Within DFT-PBEsol, polar orthorhombic (Pca21) Hf0.5Zr0.5O2 with N on 3.12% of the anion sites and compensating vacancies on 1.56% of the O sites (Hf16Zr16O61N2 SQS (one configuration), (001) film strained biaxially by 0%, collective polarization reversal with role reversal of polar and spacer layers) (remark: the same calculation in r2SCAN+rVV10 missed its lab check; real films switch at far lower fields) is found to have an intrinsic coercive field from the path's steepest slope (forward) of 13.0 MV/cm and an intrinsic coercive field from the path's steepest slope (backward) of 8.2 MV/cm.

Within DFT-r2SCAN, polar orthorhombic (Pca21) HfO2 with Al on 3.12% of the cation sites and H on 1.56% of the anion sites (stress-free, one quasi-random Hf31AlO63H cell, uniform polarization reversal with oxygen crossing the cation planes, through Pbcm) (remark: the same calculation in r2SCAN+rVV10 missed its lab check; real films switch at far lower fields) is found to have an intrinsic coercive field from the path's steepest slope (forward) of 19.7 MV/cm and an intrinsic coercive field from the path's steepest slope (backward) of 15.6 MV/cm.

polar orthorhombic (Pca21) Hf0.5Zr0.5O2 with uncompensated vacancies on 1.56% of the O sites ((001) film at 0% biaxial strain, one quasi-random Hf16Zr16O63 cell, uniform polarization reversal with the polar and spacer layers swapping roles) was studied in DFT (LDA) (remark: the same calculation in r2SCAN+rVV10 missed its lab check; real films switch at far lower fields), where its intrinsic coercive field from the path's steepest slope (forward) equals 14.4 MV/cm and its intrinsic coercive field from the path's steepest slope (backward) equals 12.4 MV/cm.

Within DFT-PBEsol, polar orthorhombic (Pca21) ZrO2 with Ba on 6.25% of the cation sites and compensating vacancies on 3.12% of the O sites (biaxially strained (0%) (001) film, single Zr30Ba2O62 SQS, coherent polarization reversal, O-crossing path through Pbcm (cation planes traversed)) (remark: the same calculation in r2SCAN+rVV10 missed its lab check; real films switch at far lower fields) is found to have an intrinsic coercive field from the path's steepest slope (forward) of 15.3 MV/cm and an intrinsic coercive field from the path's steepest slope (backward) of 15.1 MV/cm.

Within DFT-PBEsol, polar orthorhombic (Pca21) ZrO2 with Y on 6.25% of the cation sites and Mo on 3.12% of the cation sites (cell relaxed to zero stress, single Zr29Y2MoO64 SQS, all units switched together via the tetragonal structure) (remark: the same calculation in r2SCAN+rVV10 missed its lab check; real films switch at far lower fields) is found to have an intrinsic coercive field from the path's steepest slope (forward) of 8.4 MV/cm and an intrinsic coercive field from the path's steepest slope (backward) of 8.3 MV/cm.

Within DFT-PBEsol, ZrO2, polar orthorhombic Pca21 structure, O sublattice 3.12% vacant with no charge compensation (Zr32O62 supercell of a (111) film at -2% biaxial strain, uniform switching path where polar and spacer layers trade places in function) (remark: the same calculation in r2SCAN+rVV10 missed its lab check; real films switch at far lower fields) is found to have an intrinsic coercive field from the path's steepest slope (forward) of 9.6 MV/cm and an intrinsic coercive field from the path's steepest slope (backward) of 6.6 MV/cm.

Within DFT-r2SCAN, polar orthorhombic (Pca21) HfO2 with Y on 3.12% of the cation sites and V on 3.12% of the cation sites (stress-free, one quasi-random Hf30YVO64 cell, uniform polarization reversal with the polar and spacer layers swapping roles) (remark: the same calculation in r2SCAN+rVV10 missed its lab check; another path to the same state is lower; real films switch at far lower fields) is found to have an intrinsic coercive field from the path's steepest slope (forward) of 14.7 MV/cm and an intrinsic coercive field from the path's steepest slope (backward) of 12.0 MV/cm.

Within DFT (LDA), Sr-doped, O-deficient Pca2_1 Hf0.5Zr0.5O2 with Sr on 3.12% of cation sites and O vacancies on 1.56% (charge-compensating) plus 1.56% (uncompensated) of the O sites (fully relaxed, one Zr16Hf15SrO62 SQS, uniform shift-across (SA) switching path through Pbcm, O passing through the cation planes) (remark: the same calculation in r2SCAN+rVV10 missed its lab check; real films switch at far lower fields) is found to have an intrinsic coercive field from the path's steepest slope (forward) of 16.9 MV/cm and an intrinsic coercive field from the path's steepest slope (backward) of 16.8 MV/cm.

polar orthorhombic (Pca21) Hf0.5Zr0.5O2 with Mg on 6.25% of the cation sites and compensating vacancies on 3.12% of the O sites (film orientation (001), biaxial strain 0%, one Hf15Zr15Mg2O62 SQS, switching path: uniform, via tetragonal) was studied in DFT (LDA) (remark: the same calculation in r2SCAN+rVV10 missed its lab check; the tetragonal structure is distorted; real films switch at far lower fields), where its intrinsic coercive field from the path's steepest slope (forward) equals 10.3 MV/cm and its intrinsic coercive field from the path's steepest slope (backward) equals 8.2 MV/cm.

Pca2₁ HfO2 with 6.25% Sn on the cation sites (film orientation (001), biaxial strain 0%, one Hf30Sn2O64 SQS, switching path: uniform, via tetragonal) was studied in DFT-r2SCAN (remark: the same calculation in r2SCAN+rVV10 missed its lab check; real films switch at far lower fields), where its intrinsic coercive field from the path's steepest slope (forward) equals 19.6 MV/cm and its intrinsic coercive field from the path's steepest slope (backward) equals 19.8 MV/cm.

zinc- and hafnium-codoped wurtzite AlN, with 16.7% and 16.7% of cation sites occupied, respectively ((0001) film, +1% biaxial strain, Al32Zn8Hf8N48 SQS cell, homogeneous polarization switching via the h-BN-like structure) was studied in DFT-r2SCAN (remark: the same calculation in r2SCAN+rVV10 missed its lab check; real films switch at far lower fields), where its intrinsic coercive field from the path's steepest slope (forward) equals 23.9 MV/cm and its intrinsic coercive field from the path's steepest slope (backward) equals 23.5 MV/cm.

w-Al0.75Sc0.25N:(Hf,C) with Hf substituting 2.08% of cations and C substituting 2.08% of anions (fully relaxed, one Al35Sc12HfCN47 SQS, uniform switching through the layered hexagonal (P6_3/mmc) structure) was studied in DFT (LDA) (remark: the same calculation in r2SCAN+rVV10 missed its lab check; real films switch at far lower fields), where its intrinsic coercive field from the path's steepest slope (forward) equals 11.2 MV/cm and its intrinsic coercive field from the path's steepest slope (backward) equals 11.8 MV/cm.